[DFT (r2SCAN)] S1 Se3 W2 (P-6m2): density of states effective mass of holes mdh = 1.33 m0, VB1–VB2 splitting at the VBM = 0.63 eV, smallest energy separation to the next band among states near the valence band maximum = 0.63 eV, avg. intralayer hole eff. mass = 0.51 m0
[DFT (r2SCAN)] rubidium gold antimonide Rb3Au3Sb2 (R-3m): density of states effective mass of holes mdh = 2.604 m0, VB1–VB2 splitting at the VBM = 0.42 eV, electron Fermi surface complexity factor = 1.5
[DFT (r2SCAN)] indium monotelluride (R3m): density of states effective mass of holes mdh = 0.532 m0, VB1–VB2 splitting at the VBM = 0.98 eV, mean effective mass m* of the heavier charge carrier = 0.31 m0